WC gives CdNaAs (Pnma) an energy of formation of -0.41 eV per atom. PET-MAD-S 1.6+D3(BJ) (machine-learned potential) gives Ag2MgSiTe3S (Cm) a shear modulus (Hill average) of 14.44 GPa, a Young's modulus (Hill average) of 39.35 GPa, a highest zone-centre vibration of the computed cell of 450.4 cm⁻¹, an energy of mixing from MgAg2SiTe4 and MgAg2SiS4 in the I-42m structure of 18.27 meV/atom, a Poisson's ratio (Hill average) of 0.363 and a longitudinal speed of sound in a polycrystal of 3.633 km/s. LDA gives CrTi2CN2 (I4mm) (remark: not the ground state; doubtful: it includes the strain energy of another functional's geometry) an energy of formation of -1.36 eV per atom. WC predicts that the (101) surface of Ti5AlPb2 (I4/mcm) (6.9 Å film) (remark: doubtful: it includes the strain energy of another functional's geometry) has a surface energy of 1.76 J/m². r2SCAN+rVV10 predicts that CdPb4STe4 (R-3m) has a mean electron mass of 0.19 electron masses. AM05 gives a neutral chlorine vacancy defect (Vac_Cl) (site 1 of 2) in Pb2AgLiCl6 (R3) (40 atoms per supercell, pure elements as reference) (remark: doubtful: it includes the strain energy of another functional's geometry) a defect formation energy of 3.20 eV. r2SCAN gives Al6Ag2As3PTe4 (Fmm2) an energy of formation of -0.51 eV per atom. BEEF-vdW predicts that a (100)-oriented AlGaCu surface (P4/nmm) (16.3 Å thick film) has a work function of 4.65 eV.